{"compound": "4H-silicon carbide", "system": "F_C–V_Si pair, 4H polytype, charge -2, spin 1/2, on the hexagonal site of Si and the quasi-cubic site of C, about C1 symmetry, nucleus: C with 3 Si at 1.78 to 1.79 Å, 3.35 Å from the atom with the most spin", "method": "r²SCAN on HSE06 geometries", "remark": "in a test radical the isotropic part was over 25% off the all-electron value", "¹³C Fermi contact term a [MHz]": 25.9, "dipolar part of the ¹³C hyperfine interaction, (A∥ − A_iso)/2 [MHz]": 6.50}